Calculated properties

According to PET-OMat-S (machine-learned potential), HgZnS2 (space group P3m1) (+1% biaxial strain in the (11-20) plane) has an energy relative to the unstrained cell of 1.395 meV/atom and a mean in-plane stress, positive in tension of 0.957 GPa.
At the PBEsol level, zinc-blende InSb (space group F-43m) (+2.4% uniaxial strain along [111]) shows an energy relative to the unstrained cell of 4.072 meV/atom and a uniaxial stress, positive in tension of 1.605 GPa.
According to SevenNet-l3i5+D3(BJ) (machine-learned potential), monoclinic LiAg₇O₄ (space group C2/m, No. 12) (biaxial ε∥ = +1.5%, (100) plane) (remark: doubtful: it relaxed to a cell whose proportions differ from the given one's by over 8%) has an energy relative to the unstrained cell of 0.654 meV/atom and a mean in-plane stress, positive in tension of 0.455 GPa.
At the PBEsol level, CuAu-ordered In₀.₅Ga₀.₅Sb (space group P4̄m2, No. 115) (biaxial ε∥ = +2%, (001) plane) shows an energy relative to the unstrained cell of 4.803 meV/atom and a mean in-plane stress, positive in tension of 1.224 GPa.
At the PET-OMat-S (machine-learned potential) level, tetragonal InGa₂N₃ (space group I4̄m2, No. 119) (-1% strain applied along the [001] axis) shows an energy relative to the unstrained cell of 0.551 meV/atom and a uniaxial stress, positive in tension of -1.343 GPa.
At the rigid-ion Morse (force field) level, tetragonal ordered Mg₀.₅Zn₀.₅O (space group P4/mmm, No. 123) (biaxial ε∥ = +1.5%, (001) plane) shows an energy relative to the unstrained cell of 4.105 meV/atom and a mean in-plane stress, positive in tension of 4.503 GPa.
According to PET-OMat-S+D3(BJ) (machine-learned potential), hexagonal ordered W₀.₇₅Mo₀.₂₅S₂ (space group P6̄m2, No. 187) (+2.4% biaxial strain in (0001), no Poisson relaxation) has an energy relative to the unstrained cell of 16.86 meV/atom and a mean in-plane stress, positive in tension of 6.155 GPa.
According to PBE, monoclinic RuCo₂NiSi₈ (space group C2/m, No. 12) (biaxial ε∥ = +0.5%, (010) plane) has an energy relative to the unstrained cell of 0.504 meV/atom and a mean in-plane stress, positive in tension of 1.115 GPa.
At the PBE+D3(BJ) level, In2O2ClBr (space group Pmm2) (+2.25% shear strain between [100] and [001]) shows an energy relative to the unstrained cell of 0.400 meV/atom and a shear stress of 0.279 GPa.
According to SevenNet-0 (machine-learned potential), tetragonal MnFePdNi (space group P4mm, No. 99) (under +1.12% shear between [100] and [001]) has an energy relative to the unstrained cell of 0.265 meV/atom and a shear stress of 0.586 GPa.
At the r2SCAN level, rock-salt NaH (+2% biaxial strain in (001), no Poisson relaxation) shows an energy relative to the unstrained cell of 1.075 meV/atom and a mean in-plane stress, positive in tension of 1.121 GPa.
According to PET-OMAD-S+D3(BJ) (machine-learned potential), trigonal TiSn₃S₅Se₃ (space group P3m1, No. 156) (-2.4% strain applied along the [11̄00] axis) has an energy relative to the unstrained cell of 4.268 meV/atom and a uniaxial stress, positive in tension of -2.712 GPa.
According to PBE, ZB GaAs (under +6.75% shear between [110] and [001]) has an energy relative to the unstrained cell of 17.12 meV/atom and a shear stress of 3.415 GPa.
At the PBEsol level, tetragonal KCdSb (space group P4/nmm, No. 129) (-1.5% strain applied along the [110] axis) shows an energy relative to the unstrained cell of 0.793 meV/atom and a uniaxial stress, positive in tension of -0.562 GPa.
At the MACE-MPA-0 (machine-learned potential) level, Zr4C3N (space group R-3m) (+1.6% biaxial strain in the (10-10) plane, other dimensions held) shows an energy relative to the unstrained cell of 12.84 meV/atom and a mean in-plane stress, positive in tension of 9.385 GPa.
According to AM05, tetragonal AlInGa₂Sb₄ (space group P4̄m2, No. 115) (biaxial ε∥ = -1%, (100) plane) has an energy relative to the unstrained cell of 1.990 meV/atom and a mean in-plane stress, positive in tension of -1.052 GPa.
At the SevenNet-0 (machine-learned potential) level, rhombohedral ordered CdS₀.₈Te₀.₂ (space group R3m, No. 160) (+0.75% strain applied along the [0001] axis) shows an energy relative to the unstrained cell of 0.260 meV/atom and a uniaxial stress, positive in tension of 0.398 GPa.
According to SevenNet-0 (machine-learned potential), HfVTi2O8 (space group Cmmm) (+1.6% uniaxial strain along [100]) has an energy relative to the unstrained cell of 2.731 meV/atom and a uniaxial stress, positive in tension of 4.837 GPa.
At the r2SCAN level, tetragonal ordered AlP₀.₅As₀.₅ (space group P4̄m2, No. 115) (under +4.5% shear between [001] and [110]) shows an energy relative to the unstrained cell of 8.582 meV/atom and a shear stress of 2.826 GPa.
At the PET-OMAD-S (machine-learned potential) level, monoclinic ordered Hg₀.₃₇₅Zn₀.₆₂₅S (space group Pm, No. 6) (+1% strain applied along the [010] axis) shows an energy relative to the unstrained cell of 0.433 meV/atom and a uniaxial stress, positive in tension of 0.644 GPa.
According to GFN1-xTB (tight binding), rhombohedral C (space group R3̄m, No. 166) (-0.5% strain applied along the [112̄0] axis) has an energy relative to the unstrained cell of 0.718 meV/atom and a uniaxial stress, positive in tension of -5.388 GPa.
At the MACE-MPA-0 (machine-learned potential) level, hexagonal YAuO₂ (space group P6₃/mmc, No. 194) (biaxial ε∥ = +3%, (0001) plane) shows an energy relative to the unstrained cell of 18.03 meV/atom and a mean in-plane stress, positive in tension of 5.493 GPa.
At the PET-OMAD-S (machine-learned potential) level, tetragonal BaPbZr₂O₆ (space group P4/mmm, No. 123) (+1.6% strain applied along the [001] axis) shows an energy relative to the unstrained cell of 2.960 meV/atom and a uniaxial stress, positive in tension of 4.046 GPa.
At the r2SCAN level, orthorhombic ordered Sn₀.₁Si₀.₄Ge₀.₅ (space group Imm2, No. 44) (biaxial ε∥ = -2%, (001) plane) shows an energy relative to the unstrained cell of 9.068 meV/atom and a mean in-plane stress, positive in tension of -3.182 GPa.
At the rev-vdW-DF2 level, h-BN (space group P63/mmc) (-1.5% biaxial strain in the (0001) plane) shows an energy relative to the unstrained cell of 14.40 meV/atom and a mean in-plane stress, positive in tension of -17.51 GPa.
According to PBEsol, ZnGeAs2 (space group R3m) (+3.6% shear strain between [1-100] and [0001]) has an energy relative to the unstrained cell of 2.571 meV/atom and a shear stress of 1.001 GPa.
According to MEAM (force field), CoFe (space group Cmmm) (+2.25% uniaxial strain along [001], other dimensions held) has an energy relative to the unstrained cell of 6.871 meV/atom and a uniaxial stress, positive in tension of 8.332 GPa.
According to PET-MAD-S 1.6 (machine-learned potential), trigonal ordered Ga₀.₇₅Al₀.₂₅N (space group P3m1, No. 156) (biaxial ε∥ = +1%, (0001) plane) has an energy relative to the unstrained cell of 2.976 meV/atom and a mean in-plane stress, positive in tension of 4.224 GPa.
At the GFN1-xTB (tight binding) level, orthorhombic In₅P₂As₂Sb (space group Imm2, No. 44) (biaxial ε∥ = +3%, (001) plane) shows an energy relative to the unstrained cell of 7.575 meV/atom and a mean in-plane stress, positive in tension of 1.400 GPa.
According to PBEsol, trigonal InGaNAs (space group P3m1, No. 156) (biaxial ε∥ = +0.8%, (0001) plane) (remark: doubtful) has an energy relative to the unstrained cell of 0.745 meV/atom.
According to rigid-ion Morse (force field), orthorhombic SnGeSi₂O₈ (space group Cmmm, No. 65) (biaxial ε∥ = +0.8%, (001) plane) has an energy relative to the unstrained cell of 1.830 meV/atom and a mean in-plane stress, positive in tension of 3.816 GPa.
At the PET-OMat-S (machine-learned potential) level, Cu2ZnGeTe4 (space group I-42m) (+2% biaxial strain in the (100) plane, other dimensions held) shows an energy relative to the unstrained cell of 6.857 meV/atom and a mean in-plane stress, positive in tension of 1.873 GPa.